Calculated properties

Formula, Symmetry, System, Theory, Remark, Result
FeSb₂O₆, P4₂/mnm, -, HSE06, -, theoretical bandgap 0.00 eV
Ti₂NbSn, Ama2, "Sn(Ti) (q = 0) (site 2 of 2), 32-atom supercell, referenced to the pure elements", r2SCAN-L, doubtful: it includes the strain energy of another functional's geometry, formation energy 0.72 eV
Mg12AuIn3, P4/mmm, "neutral Mg vacancy (site 2 of 5), 32-atom cell", PBEsol, doubtful, average DOS within approximately ±0.4 eV of the Fermi level 0.438 states/eV per atom
Ga2SnTe, I-42d, "(110) surface, 8.7 Å film", LDA, -, CBM depth below vacuum 4.17 eV